SCAN run on dhcp aluminum, (0001) slab, d_slab = 16.5 Å finished: N(E) within ~0.2 eV of E_F = 0.403 states/eV per atom
rev-vdW-DF2 run on HfTaS2Te2 (space group P2/m), sheet, 3 layers finished: N(E) within ~0.2 eV of E_F = 0.512 states/eV per atom
MS2 run on gallium selenide (space group P6₃/mmc), (101̄0) slab, d_slab = 13.1 Å finished: N(E) within ~0.2 eV of E_F = 0.345 states/eV per atom
GGA-PBEsol run on Pt₃Al intermetallic (space group Pm3̄m), (111) slab, d_slab = 4.5 Å finished: N(E) within ~0.2 eV of E_F = 0.951 states/eV per atom
DFT-LDA run on lanthanum nickel phosphide (LaNi₂P₂) (space group I4/mmm), (100) slab, d_slab = 4.0 Å finished: N(E) within ~0.2 eV of E_F = 0.606 states/eV per atom
GGA-PBEsol run on tantalum tungsten oxide (TaWO₄) (space group Cmmm), (100) slab, d_slab = 7.0 Å (remark: doubtful) finished: N(E) within ~0.2 eV of E_F = 0.651 states/eV per atom
GGA-PBEsol run on beryllium aluminum boride (BeAlB), (110)-oriented film, thickness t ≈ 9 Å finished: N(E) within ~0.2 eV of E_F = 0.110 states/eV per atom
r²SCAN run on RuPt intermetallic (space group Pmn2₁), (100) slab, d_slab = 4.1 Å finished: N(E) within ~0.2 eV of E_F = 1.480 states/eV per atom
GGA-PBEsol run on platinum nickel silicide (PtNiSi₂) (space group Pmc2₁), (010) slab, d_slab = 5.8 Å (remark: doubtful) finished: N(E) within ~0.2 eV of E_F = 0.623 states/eV per atom
GGA-PBEsol run on Ti₂CN (space group R3̄m), (101̄0) slab, d_slab = 3.5 Å finished: N(E) within ~0.2 eV of E_F = 0.374 states/eV per atom
GGA-PBE run on Na3As-type rubidium arsenide, (0001) slab, d_slab = 10.9 Å (remark: doubtful) finished: N(E) within ~0.2 eV of E_F = 0.189 states/eV per atom
GGA-PBEsol run on Ta2AsP (space group P-6m2), (11-20) surface, 10.0 Å film finished: N(E) within ~0.2 eV of E_F = 0.555 states/eV per atom
DFT-LDA run on palladium nickel silicide (PdNiSi₂) (space group P2₁/m), (001) slab, d_slab = 11.7 Å (remark: doubtful: the k-mesh, or the interpolation on it, may be too coarse) finished: N(E) within ~0.2 eV of E_F = 0.406 states/eV per atom
r2SCAN+D3(BJ) run on Ba3Al3SiGe2 (space group R32), (10-10) surface, 8.7 Å film finished: N(E) within ~0.2 eV of E_F = 0.532 states/eV per atom
GGA-PBEsol run on MnFe₅ intermetallic (space group C2/m), (100) slab, d_slab = 6.8 Å finished: N(E) within ~0.2 eV of E_F = 1.193 states/eV per atom, spin polarization P close to the Fermi level = 23.14 %, maximum site-projected spin moment = 2.512 μ_B
r2SCAN+rVV10 run on cobalt nickel silicide (CoNi₂Si₆) (space group Immm) finished: N(E) within ~0.2 eV of E_F = 0.125 states/eV per atom
GGA-PBE run on silver (space group Fm3̄m), (001) slab, d_slab = 8.3 Å finished: N(E) within ~0.2 eV of E_F = 0.281 states/eV per atom
r2SCAN+SOC run on YBr (space group P-3m1), sheet, 3 layers finished: N(E) within ~0.2 eV of E_F = 1.382 states/eV per atom
DFT-LDA run on In₂GaSeS₃ (space group P3m1), 2D form, 2 monolayers finished: N(E) within ~0.2 eV of E_F = 0.419 states/eV per atom
GGA-PBE run on NbC, (001) film, about 9 Å thick, with Hf for the outermost Nb finished: N(E) within ~0.2 eV of E_F = 0.277 states/eV per atom
r²SCAN run on titanium niobium indium carbide (TiNbInC) (space group P6̄m2) finished: N(E) within ~0.2 eV of E_F = 0.354 states/eV per atom
DFT-LDA run on PtNiGa₂ intermetallic (space group P4/mmm), (110) slab, d_slab = 8.5 Å (remark: doubtful) finished: N(E) within ~0.2 eV of E_F = 0.490 states/eV per atom
GGA-PBE run on ordered RuP₀.₅As₀.₅ (space group Pmc2₁), (010) slab, d_slab = 6.5 Å finished: N(E) within ~0.2 eV of E_F = 0.609 states/eV per atom
vdW-DF-cx run on FeCo₃ intermetallic, (001)-oriented film, thickness ≈ 8 Å, indexed as {111} in the underlying cubic cell, Mn substituted for the outermost Fe finished: N(E) within ~0.2 eV of E_F = 1.362 states/eV per atom, spin polarization P close to the Fermi level = -22.58 %, maximum site-projected spin moment = 2.880 μ_B